compound	space group	system	method	remark	result
O-precovered Ru(0001) (0.25 ML, hcp sites, 2×2)	-	C atom (bonded to 2 H, C and P) of intact adsorbed BuPO3H2, 0.57 nm⁻² coverage	r²SCAN ΔSCF on r²SCAN+rVV10 geometries	not checked against measurements	core-level C 1s binding-energy shift (relative to C bonded to 2 H, C and P in gaseous BuPO3H2, after adding the adsorbate-free surface's work function) -0.55 eV; initial-state part of the C 1s shift (relative to C bonded to 2 H, C and P in gaseous BuPO3H2, after adding the adsorbate-free surface's work function) 0.82 eV; final-state (screening) part of the C 1s shift (relative to C bonded to 2 H, C and P in gaseous BuPO3H2, after adding the adsorbate-free surface's work function) -1.37 eV
HfZrO4	Pc	La on Hf's site next to Sc on Hf's site, polar orthorhombic phase, Hf and Zr in alternate (001) planes, charge -1, spin 1/2, about C1 symmetry, nucleus: Zr with 7 O at 2.03 to 2.30 Å, 3.96 Å from the atom with the most spin	HSE	this charge is never the stable one; the isotropic part lacks core polarization	Zr-91 spin-dipolar hyperfine constant A_dip (A∥ = A_iso + 2A_dip) -5.45 MHz
a 5-atom Co cluster on α-cristobalite SiO2(101) with 4.9 single silanols per nm²	-	lowest form found, unreacted with the surface	r²SCAN+rVV10	this method missed its lab check; rests on an intact structure that is metastable against reacting with the surface	Eb/n relative to isolated adatoms (positive = attractive) 1.59 eV; Eb/n relative to isolated gas-phase atoms (positive = bound) 2.43 eV; fragmentation energy, N → 3 + 2 atoms, both fragments adsorbed 3.03 eV
inverse spinel Zn2SnO4	P4122	Ti interstitial	r²SCAN with HSE06 band edges	a lower state may be missing; a further charge may be stable	lowest charge state that is stable 3 e
amorphous In-Ga-Zn-O (In:Ga:Zn = 1:2:1)	-	Zn atom (bonded to 5 O at 1.93 to 2.30 Å), defect-free, melt-quenched sample 7	HSE06 on r²SCAN geometries	such values missed their lab check; a learned potential made the glass	C_Q(⁶⁷Zn) 21.2 MHz
diffusion of the interstitial F along the coincidence interface of Al-terminated θ-CuAl2(001) with O-terminated α-quartz SiO2(0001)	-	periodic interface cell with 3:5 surface cells, 15° between the lattices, SiO2 strain 3.5% × -0.4%	r²SCAN	this method missed its lab check; an idealized interface	defect formation energy at the boundary minus that of the same defect in bulk CuAl2 -1.84 eV
slab model of the tetragonal HfO2 (101) surface (P42/nmc, free-standing, 6 cation layers)	-	(hkl) on the 3.6 × 3.6 × 5.2 Å cell, 2 H2O taken up per face, 2 Y replacing Hf plus 1 O vacancy per 45 Å² in-plane cell, dopants in the mid-film layers	r²SCAN on r²SCAN+rVV10 geometries	not checked against measurements; the doped film is only metastable; sensitive to the arrangement of H; its sign can depend on which middle layer the dopants took	change in the vacuum-level step ΔE_vac due to doping (high-E_vac minus low-E_vac surface, labeled before doping) 0.89 eV
dissociative electron capture by gaseous GeCl3(O2CH) to form the GeCl3⁻ anion and neutral O2CH	-	-	CCSD(T)//ωB97X-D3(BJ)	not checked against measurements	thermodynamic threshold energy at 0 K 0.21 eV
Mo2C	Pbcn	ζ-Fe2N-type (a < c < b), shear on the (100) plane in the [001] direction, all other stress components relaxed	r²SCAN	-	strain along the plane normal under 17.5% shear 3.9 %; strain along the plane normal under 19.2% shear 4.6 %; strain along the plane normal under 21% shear 5.2 %
aqueous reaction Hf(OH)3-OSi(OH)3 + F⁻ (Hf–O cleavage, Hf silicate cluster model)	-	3 extra explicit H2O, [etchant] = 1 M, incoming ligand coordinates to the metal first	ωB97M-V/SMD//B3LYP-D4	this method missed its lab check; includes the metal's uptake of water; the metal may hold too few waters; forms with a further bridge, which can be much lower, were left out	Gibbs free energy of association of the separated reactants into the reactant complex at 25 °C -54.2 kJ mol⁻¹; G_rel of the 1st TS (forming Hf–F bond, 25 °C, zero at separated reactants) -18.1 kJ mol⁻¹
In2O3:Br (Ia-3, 4.17% of O sites, [Br] = 1.9×10²¹ cm⁻³)	-	non-SOC calculation, ordered array of neutral impurities, host at its undoped r2SCAN lattice constants	HSE06 on r²SCAN geometries	this method missed its lab check	calculated carrier-induced bandgap shift at matched electron density (undoped host, uniform neutralising background) -0.203 eV; absorption-edge upshift ΔE (undoped host + jellium, same electron concentration n) 1.597 eV; optical effective mass of the undoped host with the same number of electrons added in a jellium background 0.428 m0; bare free-carrier plasmon energy of the impurity-free host with the same number of added electrons in jellium 2.48 eV
alpha-Al2O3	R-3c	substitutional C impurity at the Al site, net spin moment: 2 μB for charge +3, 1 μB for charge +2	DD-r²SCAN	such barriers missed their lab check, and real ones can be far lower	height of the crossing point above the initial-state minimum in the configuration coordinate diagram, hole capture at q = +2 0.01 eV; Marcus barrier height for hole trapping at the defect with charge +2 0.01 eV
ZrC	Fm-3m	Li diffusion by exchange with a vacancy, at a Zr lattice site with a paired Zr vacancy, rich limits bounded by the pure elements or by spontaneously forming vacancies, no competing compounds included	optB86b-vdW on r²SCAN geometries	the same calculation in r2SCAN missed its lab check; diffusion in real samples may be far faster	Zr-rich activation energy for diffusion via equilibrium vacancies 9.58 eV; C-rich activation energy for diffusion via equilibrium vacancies 8.40 eV
aqueous [Ce(NO3)(H2O)8]³⁺	-	tricapped trigonal prismatic, singlet, ligand bound by 1 O; ligand, in any protonation state: nitrate	ωB97M-V/SMD//B3LYP-D4 with no outer waters	-	highest occupied MO energy -11.012 eV; orbital energy of the possibly diffuse LUMO -3.531 eV; solvation free energy (continuum model) -1983.7 kJ mol⁻¹; dipole moment about the center of mass 27.25 D
single interstitial Rh atom in a-Sc2O3	-	in charge state +1, mean value across supercells	HSE06 on r²SCAN geometries	not checked against measurements; a learned potential made the glass; the glass settles at the lowest site, which raises the barrier	energy barrier to migrate 10 Å from the most stable site 2.65 eV
clean (100) facet of ZrN	-	ordered monolayer of the phosphonic acid C4H11O3P (R-PO(OH)2 → RPO3H* + ½ H2, R = butyl)	r²SCAN+rVV10 on rev-vdW-DF2 geometries	not checked against measurements; a small difference, which magnifies errors	ΔE_rxn per additional molecule for a coverage change from 3.18 to 3.82 nm⁻² (exothermic if negative) -4.2 eV; ΔE_rxn per additional molecule for a coverage change from 3.82 to 4.77 nm⁻² (exothermic if negative) -4.5 eV
substitutional Cu_Si near the interface of SiO2 with an Si(001) substrate	-	in the silicon, 3.6 Å away from interface 1	HSE	one site in one model; one charge is only metastable	Fermi energy relative to the Si VBM at which charge states +1 and 0 are equally stable -0.06 eV; Fermi energy relative to the Si VBM at which charge states -1 and -2 are equally stable 1.17 eV
interstitial oxygen close to the interface between HfO2 and GaN(0001)	-	3.5 Å into a-HfO2 from interface 1, Ga-face GaN(0001)/a-HfO2, bonded to 3 Hf + 1 O for q = 0, to 4 Hf for q = -2	HSE	one site in one model; a metastable level; includes a wider rearrangement of the stack; not converged with the cell's size; this method missed its lab check; includes rebonding	vertical transition level relative to the valence band maximum of GaN, q = -1 → -2 2.60 eV; reorganisation energy released in charge state -2 after vertical charge transition from -1 2.48 eV; offset ΔQ of the potential energy minima in the configuration coordinate diagram, -1/-2 26.8 amu^½ Å
cubic Y2O3	Ia-3	Ca on Y's site, on the 8a site with 6 O neighbours at a mean 2.28 Å	HSE	-	displacement of Ca from the lattice site in charge state +1 0.10 Å
amorphous In-Ga-Zn oxide (In:Ga:Zn = 3:2:1)	-	O atom (of a hydroxyl; neighbours In at 2.12 Å (which has 6 O), In at 2.26 Å (6 O); H at 0.976 Å; 0.98 Å from the defect) at interstitial H (charge +1; as a hydroxyl; nearest metals Ga at 2.5 Å, In at 2.6 Å, In at 2.7 Å, In at 2.8 Å and In at 2.8 Å), 1 eV broadening, energy scale calibrated to ZnO's measured peak	r²SCAN with a full core hole	such values missed their lab check; a learned potential made the glass	O K-edge absorption onset at a cross section of 0.25 Mb 533.48 eV; centroid energy of the O K-edge absorption spectrum between 528 and 548 eV 539.36 eV; position of the 1st of 3 absorption peaks at the O K edge 536.4 eV; O K-edge XAS peak position (peak 2 of 3) 539.6 eV; O K-edge XANES peak position (peak 3 of 3) 546.4 eV
GaN(0001) with H2O on one quarter of the topmost Ga atoms and OH on all the others	-	band of the torsion of OH bonded to Ga (mixed with the Ga-O stretch of OH bonded to Ga; the highest in wavenumber of 4 such; one mode per cell), supercell cross-section 1.0 nm²	rev-vdW-DF2	not checked against measurements; the slab has an unscreened polarization field	out-of-plane IR intensity per cell 2.5 km/mol
CHNH(ads) → HCN(ads) + H(ads) on Al/Cu-terminated θ-CuAl2(101)	-	-	optB88-vdW//rev-vdW-DF2	the same calculation in rev-vdW-DF2 missed its lab check	activation energy from the adsorbed reactant 1.32 eV
gaseous TeMe(OSiMe3)	-	name: methyl(trimethylsiloxo)tellurium	binary-encounter-Bethe (BEB) theory on Hartree-Fock orbitals with an ωB97M-V threshold	not checked against measurements	electron energy at which the ionization cross section peaks 70 eV
Ru2Al3	I4/mmm	Ge diffusion by exchange with a vacancy, starting from an Ge_Ru–V_Ru pair, whose minimum-energy arrangement puts Ge on the Al sublattice	RPBE on r²SCAN geometries	not checked against measurements; the host rearranges differently round the pair and the lone vacancy	impurity–vacancy binding energy (positive if attractive) 0.65 eV
clean InAs(110) surface	-	reaction Te (adatom) + As (top layer) → Te (top layer) + As (adatom) (incorporation of an adatom), periodic surface cell, 1.57 nm²	r²SCAN+rVV10	not checked against measurements	E_inc (negative = favorable) 0.11 eV
TaSi2	P6222	migration of the C interstitial	r²SCAN	not checked against measurements	3D migration energy barrier Em without zero-point correction 0.82 eV; Em (3D diffusion, with ZPE) 0.77 eV
cubic zinc-blende Al0.67Sc0.33N with 4.17% of the cations substituted by Ca and 4.17% by Hf	-	cell and ions relaxed to zero stress, single Al28Sc16Hf2Ca2N48 SQS cell	HSE06 on r²SCAN+rVV10 geometries	not checked against measurements	energy relative to the wurtzite phase 128.1 meV per formula unit
wurtzite AlN	P63mc	complex of a substitutional C impurity at the N site and a substitutional C impurity at the N site, charge +1, spin 1/2, about Cs symmetry, nucleus: N with 4 Al at 1.88 to 1.90 Å, 3.23 Å from the atom with the most spin, mean of 2 alike	r²SCAN on HSE06 geometries	this charge is never the stable one; in a test radical the isotropic part was over 25% off the all-electron value	isotropic hyperfine parameter A_iso of ¹⁴N 4.63 MHz; ¹⁴N dipolar HFCC A_dip (A∥ = A_iso + 2A_dip) 1.24 MHz
Ru(CH3CH(CH2)CH3)F4 adsorbed on Al/Ru-terminated RuAl(110)	-	-	rev-vdW-DF2	some starts fell apart, so it may be short-lived	net Bader charge of the adsorbate -2.11 e; change in work function due to adsorption of one adsorbate per 1.01 nm² -0.43 eV; highest-frequency harmonic mode of the adsorbate 3060 1/cm
amorphous Si:H at 10 at.% H concentration (cell composition H12Si108)	-	one Xe atom	r²SCAN on r²SCAN+rVV10 geometries	not checked against measurements; a learned potential made the glass; in some cells what the saddle joins is unconfirmed, or the barrier is only a lower bound for its path, or another electronic state may be lower, or a lower path may be missing, or one of the path's saddles is unconfirmed, so the barrier may be too low	5-cell median of the bottleneck energy on the easiest permeation path through the glass, relative to the permeant in vacuum 6.58 eV; median migration energy Em of 5 model cells (deepest site to the peak of the lowest-barrier path across the glass) 5.89 eV
•Ga≡N3 defect near the interface of SiO2 on polar-face Al0.25Ga0.75N	-	0.6 Å into the Al0.25Ga0.75N from interface 1, the metal face, (0001), of Al0.25Ga0.75N against SiO2, total charge 0, reaction: among the atoms of Ga• + H2O, a step that breaks Ga-O and O-H and forms Al-O, Ga-H, Ga-O and Ga-O	r²SCAN	one path at one site in one model; a more direct path may be much lower; may include a change elsewhere in the stack; the reactants have a lower arrangement; the products have a lower arrangement; only H's modes are counted, with one too many at the saddle; not checked against measurements	zero-point energy correction to the forward activation energy, with hydrogen -0.218 eV; ZPE(TS) − ZPE(initial state), D isotope -0.155 eV; zero-point energy correction to the reverse barrier for hydrogen -0.011 eV; ΔZPE‡_rev (D) -0.007 eV; change in reaction energy due to zero-point energy, for hydrogen -0.208 eV; zero-point energy correction to the reaction energy, with deuterium -0.147 eV
initially bare MgO(100), then modified (O replaced by 2 F: 0.7 per nm²)	-	recoil ejection of MgF2 from the surface, kick along the outward normal to the group MgF2 as a whole with ligands that it shared with its neighbours, which has 4 Mg-O and 5 F-Mg bonds to the surface and whose Mg lies 1.41 Å below the highest atom, 1.41 nm² cell at 0 K, one trajectory after a recoil of 11.7 eV	r²SCAN molecular dynamics	-	backward pull on the MgF2 unit 110.67 fs into the trajectory 0.61 eV/Å